[HSE06 hybrid DFT] CsNa₃Sr₄Cl₁₂ [Im3̄]: calculated E_g^dir = 6.59 eV, calculated band gap with SOC = 6.53 eV
[r2SCAN+rVV10] InGaTe [P3m1]: In-site V_zz = -1.52 ×10²¹ V/m², EFG asymmetry (In) = 0.00, unsigned quadrupole coupling constant (QCC) of In = 28.4 MHz, highest-frequency In NQR line = 4.74 MHz, Ga-site V_zz = -1.09 ×10²¹ V/m², EFG asymmetry (Ga) = 0.00
[r2SCAN + SOC] CuGaBr₄ [P4̄2c]: valence-band spin splitting = 0.00 meV, magnitude of the conduction-band spin splitting = 0.00 meV
[r2SCAN+rVV10] BaPtSb [P-6m2]: number of electrons in occupied 5p states per Ba atom = 6.0, centre of gravity of the occupied Ba 5p states with respect to the Fermi energy = -13.24 eV, number of electrons in occupied 5d states per Pt atom = 9.3, centre of gravity of the occupied Pt 5d states with respect to the Fermi energy = -2.72 eV, number of electrons in occupied 5s states per Sb atom = 1.7, centre of gravity of the occupied Sb 5s states with respect to the Fermi energy = -9.30 eV
[r2SCAN meta-GGA] Hf₄AlAsN₂ [P6̄m2]: number of electrons in occupied 5d states per Hf atom = 2.8, centre of gravity of the occupied Hf 5d states with respect to the Fermi energy = -3.35 eV, number of electrons in occupied 3p states per Al atom = 2.2, centre of gravity of the occupied Al 3p states with respect to the Fermi energy = -2.79 eV, number of electrons in occupied 4s states per As atom = 1.4, centre of gravity of the occupied As 4s states with respect to the Fermi energy = -11.97 eV
[r2SCAN meta-GGA] HfNbSn₄ [I4/mcm]: 450 nm reflectance = 53 %, 550 nm reflectance = 53 %, 633 nm reflectance = 53 %, 650 nm reflectance = 54 %
[r2SCAN+rVV10] CsRbNaI₃ [P2₁/m]: number of electrons in occupied 5p states per Cs atom = 6.0, occupied Cs 5p band centre relative to the VBM = -7.21 eV, number of electrons in occupied 4p states per Rb atom = 6.0, occupied Rb 4p band centre relative to the VBM = -9.69 eV, number of electrons in occupied 5p states per I atom = 5.7, occupied I 5p band centre relative to the VBM = -0.81 eV
[r2SCAN+rVV10] C₁₆H₁₃BrN₂O₄S [P1̄]: volume = 10.2 Å3/atom
[r2SCAN+U] TlNpBr₅ [C2/c]: average volume of thallium atoms by Bader partitioning = 34.4 Å³, average volume of neptunium atoms by Bader partitioning = 19.8 Å³, average volume of bromine atoms by Bader partitioning = 41.0 Å³
[HSE06 hybrid DFT] Li₃In(BO₃)₂ [P2₁/c]: calculated energy band gap = 5.46 eV
[r2SCAN meta-GGA] La₂MoC₂ [P4₂/mnm]: interband imaginary permittivity ε″ at 0.5 eV = 35, interband imaginary permittivity ε″ at 0.75 eV = 35, interband imaginary permittivity ε″ at 1 eV = 38, interband imaginary permittivity ε″ at 1.25 eV = 28, interband imaginary permittivity ε″ at 1.5 eV = 23, interband imaginary permittivity ε″ at 2 eV = 20
[r2SCAN+rVV10 shifted to the HSE06 gap] RaMn₂Sb₂ [I4/mmm]: long-wavelength refractive index = 3.41, electronic contribution to the dielectric constant = 11.7, n at 589 nm = 4.05, birefringence in the long-wavelength limit = 0.075, 589 nm birefringence = 0.735, photon energy at which the direct absorption coefficient reaches 1 μm⁻¹ = 1.25 eV